First-principles data

Within r2SCAN, an added Cl atom in PtAl₂ (space group Fm3̄m, no. 225) (having replaced one Pt by kick-out, that Pt pushed off its site) is found to have an off-site displacement of Cl relative to the nearest Pt site of the defect-free lattice of 0.61 Å.